Simulation summary

gallium aluminum telluride (Ga2AlTe3) [C2/m, #12]; r2SCAN+rVV10 shifted to the HSE06 gap; long-wavelength refractive index 2.88; optical dielectric constant 8.29; index of refraction n for 589 nm light 3.28; Δn (long-wavelength limit) 0.117; birefringence Δn at 589 nm 0.190; direct absorption onset at α = 1 μm⁻¹ 2.12 eV
sodium bismuth magnesium sulfide (NaBiMgS3) [P2_1/m, #11]; r2SCAN shifted to the HSE06 gap + spin-orbit coupling; long-wavelength refractive index 2.88; optical dielectric constant 8.31; index of refraction n for 589 nm light 3.51; Δn (long-wavelength limit) 0.242; birefringence Δn at 589 nm 0.505; direct absorption onset at α = 1 μm⁻¹ 1.77 eV
HgZr(AsO4)2 [C2/m]; r2SCAN shifted to the HSE06 gap; long-wavelength refractive index 1.77; optical dielectric constant 3.14; index of refraction n for 589 nm light 1.80; Δn (long-wavelength limit) 0.100; birefringence Δn at 589 nm 0.108; V-number 41
C32H28Cl2CuN4 [P-1, #2]; r2SCAN+rVV10 shifted to the HSE06 gap; long-wavelength refractive index 1.81; optical dielectric constant 3.27; index of refraction n for 589 nm light 1.85; Δn (long-wavelength limit) 0.215; birefringence Δn at 589 nm 0.234; V-number 23
lithium platinum oxide (Li6Pt2O7) [P-1, #2]; r2SCAN shifted to the HSE06 gap; long-wavelength refractive index 2.17; optical dielectric constant 4.70; index of refraction n for 589 nm light 2.27; Δn (long-wavelength limit) 0.183; birefringence Δn at 589 nm 0.236; V-number 13
barium calcium tungsten oxide [C2/m, #12]; r2SCAN shifted to the HSE06 gap; long-wavelength refractive index 2.05; optical dielectric constant 4.20; index of refraction n for 589 nm light 2.10; Δn (long-wavelength limit) 0.007; birefringence Δn at 589 nm 0.007; V-number 28
bismuth oxide (Bi4O7) [P-1, #2]; r2SCAN shifted to the HSE06 gap; long-wavelength refractive index 2.40; optical dielectric constant 5.74; index of refraction n for 589 nm light 2.58; Δn (long-wavelength limit) 0.092; birefringence Δn at 589 nm 0.125; direct absorption onset at α = 1 μm⁻¹ 2.41 eV
cesium yttrium scandium selenide (Cs3Y2ScSe6) [C2/m, #12]; r2SCAN+rVV10 shifted to the HSE06 gap; long-wavelength refractive index 2.31; optical dielectric constant 5.36; index of refraction n for 589 nm light 2.47; Δn (long-wavelength limit) 0.074; birefringence Δn at 589 nm 0.111; direct absorption onset at α = 1 μm⁻¹ 3.27 eV